rhombohedral Ba3AlB3O9 (R-3), substitutional Nd on the Ba site (Nd_{Ba})
functional: r2SCAN with HSE06 band edges
remark: 4f levels left out
charge-state transition level (0/1+) referenced to the VBM: 5.12 eV
charge-state transition level (0/1+) under the CBM: 1.22 eV
charge-state transition level (1-/0) referenced to the VBM: 5.56 eV
charge-state transition level (1-/0) under the CBM: 0.78 eV

cubic Ga8SbAs7 (110) surface (F-43m), outermost layer Ga4As4, subsurface Ga4SbAs3, from the bulk band edges
functional: r2SCAN
EA: 4.4 eV

monoclinic ZnGaInO4 (P2/m), N-W pair (N_{O}–W_{In}), alloy in an ordered configuration
functional: r2SCAN
remark: N_O–W_In(+5) is lower with its parts further apart; the host may rearrange around N_O–W_In(+5); N_O–W_In(+5) may not be converged; the host may rearrange around N_O(+2); W_In(+3) may not be converged
E_b (> 0 is attractive) for N_{O} (q = +2) + W_{In} (q = +3) -> (N_{O}–W_{In}) (q = +5): -0.64 eV

cubic Mo4AlS8 (111) surface (F-43m), outermost layer Mo, subsurface 3 S, from the bulk band edges
functional: r2SCAN
ionization potential (IP): 3.6 eV

wurtzite GaN (P63mc), Cd-Li pair (Cd_{Ga}–Li_{Ga})
functional: r2SCAN
remark: the host may rearrange around Cd_Ga–Li_Ga(0)
E_b (> 0 is attractive) for Cd_{Ga} (q = 0) + Li_{Ga} (q = 0) -> (Cd_{Ga}–Li_{Ga}) (q = 0): 0.27 eV

orthorhombic Ti3O3N2 (Cmcm), substitutional Cr on the Ti site (Cr_{Ti}), Wyckoff position 8f (0, 0.14, 0.55)
functional: r2SCAN with HSE06 band edges
zero-phonon line (ZPL) for electron capture at q = 0: 1.37 eV
lattice relaxation energy for electron capture by the 0 charge state: 0.67 eV
mean phonon energy ħω for electron capture at q = 0: 67 meV
lower bound to the Huang-Rhys S factor for electron capture at a centre in charge state 0: 10.1
classical NMP barrier (e⁻ capture, initial charge state 0): 0.18 eV
PL peak position for radiative electron capture by the 0 charge state: 0.70 eV

ZB InP, Be-O pair (Be_{In}–O_{P})
functional: HSE06
remark: shallow levels aren't counted
maximum stable defect charge q: 2 e
min. stable charge state: 0 e

trigonal SnAlSbO6 (P-31c), substitutional N on the O site (N_{O}), under the most favorable growth conditions for the defect
functional: r2SCAN with HSE06 band edges
remark: further charges may be stable
defect formation energy of the +3 charge state for E_F at the valence band edge: 0.66 eV
defect formation energy of the +2 charge state for E_F at the valence band edge: 0.99 eV
defect formation energy of the +1 charge state for E_F at the valence band edge: 2.22 eV
defect formation energy of the 0 charge state for E_F at the valence band edge: 3.42 eV
defect formation energy of the -1 charge state for E_F at the valence band edge: 6.45 eV

tetragonal ZnK3H5 (110) surface (I4/mcm), outermost layer K2H2, subsurface K, from the bulk band edges
functional: r2SCAN
EA: 0.2 eV

CsDyS4 (P4/nbm), Cl on S's site, in the growth that favours it most
functional: r2SCAN+rVV10 with HSE06 band edges
defect formation energy of the +1 charge state for E_F at the valence band edge: 1.64 eV
defect formation energy of the 0 charge state for E_F at the valence band edge: 2.03 eV
defect formation energy of the -1 charge state for E_F at the valence band edge: 2.60 eV

Ba(AsF6)(BF4) (Pnma), (100) surface, ending in 3 F over F, As and 3 F
functional: r2SCAN
calculated band gap at the surface: 5.78 eV

beta-Si3N4 (P63/m), Ge on Si's site next to P on Si's site
functional: HSE06
remark: Ge_Si–P_Si(-5) has rearranged away from the named sites; some electrons of Ge_Si–P_Si(-5) may be the host's own; Ge_Si–P_Si(-5) may not be converged
metastable charge-state transition level (5-/4-) referenced to the VBM: 5.17 eV
metastable charge-state transition level (5-/4-) under the CBM: 0.61 eV